DFT results

Q: What does PBEsol give for Ga₃AlAs₂P₂ (Cmm2, No. 35)?
A: The lowest optical phonon at the zone centre (negative if imaginary) is 79.17 cm⁻¹, the mean lattice thermal conductivity at 300 K is 29.42 W/(m K) and the mean lattice thermal conductivity at 300 K with a single isotope of each element is 30.00 W/(m K).

Q: What does LDA give for Ba₄SSe₃ (Pmmm, No. 47) (remark: doubtful: it includes the strain energy of another functional's geometry)?
A: The formation energy is -2.09 eV per atom.

Q: What does mTASK give for O (P4₂/mnm, No. 136) (at p = 4.5 GPa)?
A: The calculated band gap is 2.75 eV.

Q: What does PET-OMAD-S (machine-learned potential) give for SrCaAuSb (F-43m) (+1.5% uniaxial strain along [100])?
A: The volume is 27.3 Å³ per atom.

Task: estimate the r2SCAN result for In₆BiSb₂Te₂Se (C2/m, No. 12).
Answer: mean distance from Sb to its 6 nearest neighbours 3.042 Å and mean distance from Bi to its 6 nearest neighbours 3.100 Å

Q: What does r2SCAN give for WMo₂Al (P4₂/mmc, No. 131)?
A: The volume is 15.2 Å³ per atom.

Task: estimate the optB86b-vdW result for Sc4HfTiIn6 (I4/mmm).
Answer: net magnetic moment 0.00 μB per atom

Q: What does r2SCAN give for LaNi₂In₂B (P4/mmm, No. 123) (remark: without LO-TO splitting)?
A: The highest zone-center phonon frequency is 367 cm⁻¹.